Calculated properties

Compound & Case & Functional & Remark & ¹¹⁹Sn isotropic hyperfine parameter [MHz] & A_dip(¹¹⁹Sn) (A∥ = A_iso + 2A_dip) [MHz] \\
\hline
rutile tin dioxide & N–Al complex (NO–AlSn), charge -1, spin 1/2, about C2v symmetry, nucleus: Sn with 5 O at 2.07 to 2.09 Å and 1 N at 2.11 Å, 2.11 Å from the atom with the most spin, mean of 2 alike & PBEsol on HSE06 geometries & the isotropic part lacks core polarization & 486 & 9.00 \\